crystal, symmetry, system, theory, result
RhSbS3, P21/m, -, PBEsol+DMFT, largest lasting moment of a d shell in the paramagnet 0.039 μB; largest instantaneous moment of a d shell 1.178 μB
Ru-Rh compound RuRh, P-3m1, "(0001) slab, 17.1 Å film", PBEsol+DMFT, largest lasting moment of a d shell in the paramagnet 0.175 μB; largest instantaneous moment of a d shell 1.603 μB; mass enhancement of the quasiparticles 1.232